Crystal, Symmetry, System, Theory, Result, expt.
KSnH, Ama2, -2% biaxial strain in the (001) plane, r2SCAN, computed minimum direct band gap 0.541 eV, -
orthorhombic V4WRu, Cmmm, -, LDA, DOS near E_F (about ±0.2 eV) 0.515 states/eV per atom, -
MgSe, P4/nmm, -, HSE06+BSE, BSE refractive index at 589 nm 2.607, MgSe (phase not stated): refractive index 2.44 (at 589 nm)
beta-cristobalite-type germanium dioxide, I-42d, -1.2% strain applied along the [001] axis, HSE06+BSE, lowest direct exciton binding energy 1.158 eV; first bright exciton energy E_X 4.872 eV; BSE refractive index at 589 nm 1.702, unstrained GeO2 (amorphous): refractive index 1.607 (at 589 nm)